When $\mathrm{Nb_{In}}$ in InNi$_3$ [P6$_3$/mmc, no. 194] (1 in 6) is calculated with HSE06 hybrid DFT (remark: doubtful: the average over energy may be far from the value at the Fermi level itself, and can even change the other way), the spin polarization near the Fermi level is -16.73 %.

When Al$_5$Co$_4$Ru [P4/mmm, no. 123] is calculated with r²SCAN+rVV10, the density of states within about 0.2 eV of the Fermi energy is 0.300 states/eV per atom.

We ran DFT-LDA on Ni$_3$Ru$_4$ (0 0 1) [C2/m, no. 12] (15.2 Å film) and found that its work function Φ is 4.72 eV.

When the (100) surface of ZrPd6Au2 [C2/m] (16.8 Å film) is calculated with DFT (PBEsol), the work function Φ is 4.91 eV.

We ran r²SCAN+rVV10+SOC on a Ta-on-W substitution in NbWTe4 [P-3m1] (1 in 6) and found that its density of states within about 0.4 eV of the Fermi energy is 0.534 states/eV per atom.

We ran DFT (PBEsol) on Al2SnSe [I-42d] and found that its c$_{44}$ is 31.16 GPa, its maximum phonon frequency at Γ (simulation cell) is 335.9 cm-1, its Poisson's ratio (Voigt–Reuss–Hill average) is 0.294, its speed of sound (longitudinal, polycrystalline) is 4.602 km s⁻¹, its speed of sound (shear waves, polycrystal) is 2.484 km s⁻¹ and its Debye temperature derived from elastic moduli is 276.3 K.

When CuAgCo [C2/m, no. 12] is calculated with HSE06 hybrid DFT (remark: doubtful: the cells may be in different spin or electronic states, so their differences needn't come from the stated change), the magnetic moment per atom is 0.69 Bohr magnetons per atom.

We ran revPBE0 on a neutral K vacancy in K2NiPbN6O12 [Fm-3] (44-atom cell) and found that its calculated occupied-unoccupied gap is 0.000 eV, its total spin magnetic moment of the cell is 3 μB and its maximum spin magnetic moment on a single atom is 1.457 μB.